cubic BrClCs₂ (Fm3̄m) / DFT (PBEsol) / average ε∞ 3.082 / long-wavelength refractive index n∞ averaged over polarisation directions 1.755 / birefringence (ne − no) 0.000
2H-WSSe (P63mc), sheet, 3 layers / PBE+D3(BJ) / mean nearest-neighbor separation 2.453 Å / thickness t measured between outermost atomic centres 15.76 Å / mean interlayer spacing ⟨d⟩ 6.248 Å
In2AlP3 (P-3m1), (10-10) surface, 13.2 Å film / DFT (r2SCAN) / DOS within ~0.2 eV of EF 0.238 states/eV per atom
trigonal C₄MoSi₃ (P3m1), neutral Cu interstitial defect, 32-atom cell, from the pure elements / DFT (r2SCAN) (remark: doubtful: it includes the strain energy of another functional's geometry) / defect formation energy 2.94 eV